formula, symmetry, system, functional, remark, enthalpy of formation [eV atom⁻¹]
GaIn₂N₃, No. 8, -, RPBE, -, -0.03
AlVHfC, No. 164, "ordered, space group P3̄m1, 25% unlike pairs", optB88-vdW, doubtful: it includes the strain energy of another functional's geometry, -0.61